Calculated properties

Q: What does r²SCAN+rVV10 give for the reaction Sb(CH3)3(g) → Sb(CH3)2* + CH3* (dissociative adsorption; Sb(CH3)2 goes to the As atom and CH3 to the Al atom) at two bonded surface atoms (bare Al and bare As) on clean AlAs(110) (1.36 nm² cell)?
A: The TS bond length of the new Sb-As bond is 3.07 Å, the TS bond length of the new C-Al bond is 2.04 Å and the saddle-point distance R(Sb···C) of the bond broken in the reaction is 2.81 Å.